Computed values

At the DFT (PBEsol) level, Na2PbCdCl6 (R3) (remark: without LO-TO splitting) shows a top zone-centre optical mode of 246 cm⁻¹.